Compound	System	Method	Magnetisation integrated within the Br's atomic spheres at t = 14.8 fs [Bohr magnetons]	Magnetisation integrated within the Br's atomic spheres at t = 28.3 fs [Bohr magnetons]	Magnetisation integrated within the Br's atomic spheres at t = 44.8 fs [Bohr magnetons]	Magnetisation integrated within the Br's atomic spheres at t = 62.8 fs [Bohr magnetons]	Magnetisation integrated within the Br's atomic spheres at t = 83.8 fs [Bohr magnetons]	Magnetisation integrated within the Br's atomic spheres at t = 106.3 fs [Bohr magnetons]
m-HfO$_2$(-111) bearing 2.3 nm⁻² terminal and 2.3 nm⁻² bridging OH, then with Br substituted for OH at 3.1 nm⁻²	recoil ejection of Br from the surface, Br atom 0.29 Å below the topmost atom, with 2 Br-Hf bonds to the surface, 6.028 eV recoil along the outward surface normal, 1.31 nm² cell, 0 K, single trajectory	r2SCAN molecular dynamics	0.00	0.00	0.00	0.00	0.00	0.00